Calculated properties

When CuIn8O8 [Fm-3m] is calculated with r2SCAN, the redness a* less yellowness b* is -1.0.
When Bi2CaLi2 [P-3m1] is calculated with r2SCAN, the redness a* less yellowness b* is 14.
We ran r2SCAN on RhCo3Si8 [Pm-3m] and found that its redness a* less yellowness b* is 7.0.